Simulation summary

We ran r2SCAN meta-GGA on Cr2S3 (space group P-1, #2) and found that its largest magnetic moment from the spin density integrated over an atomic sphere is 2.64 μ_B. Measurements on Cr2S3 (hexagonal) find an ordered moment of 2.1 μB (for Cr, neutron diffraction). We ran r2SCAN meta-GGA on La2Ag2Au (space group Amm2, #38) and found that its shortest Ag–Au bond length is 2.80 angstrom, its d_NN(Ag–Ag) is 2.89 angstrom, its shortest La–Ag bond length is 3.13 angstrom and its shortest La–Au bond length is 3.14 angstrom. We ran r2SCAN meta-GGA on Zr2Ni4ZnAl (space group P-3m1, #164) and found that its enthalpy of formation is -0.53 eV/atom. We ran r2SCAN+U on FeAuO3 (space group C2/m, #12) and found that its elastic tensor component C44 is 24.7 GPa, its elastic tensor component C55 is 36.5 GPa, its elastic tensor component C66 is 58.0 GPa, its elastic tensor component C15 is 51.3 GPa, its elastic tensor component C25 is 33.0 GPa and its elastic tensor component C35 is -25.1 GPa.